[transition-state theory on rev-vdW-DF2//r2SCAN+rVV10] α-cristobalite SiO₂(101) with a single-silanol surface concentration of 4.9 × 10¹⁴ cm⁻², reaction O-GaMe2* + N2O → O-GaMe(OMe)* + N2 (oxidant's insertion; following O-H* + GaMe3 → O-GaMe2* + CH4; the grafted Ga is bonded to one O and one OH of the surface), calculated in a cell of 1.63 square nanometers (remark: not checked against measurements): lg(r/s⁻¹) per vacant site for reaction from the gas phase at 100 °C and 1 Torr = -19.3, lg(r/s⁻¹) per vacant site for reaction from the gas phase at 200 °C and 1 Torr = -14.6, lg(r/s⁻¹) per vacant site for reaction from the gas phase at 300 °C and 1 Torr = -11.5, lg(r/s⁻¹) per vacant site for reaction from the gas phase at 400 °C and 1 Torr = -9.3, base-10 logarithm of the forward reaction rate constant (s⁻¹) from the adsorbed complex at 100 °C = -12.2, base-10 logarithm of the forward reaction rate constant (s⁻¹) from the adsorbed complex at 200 °C = -7.0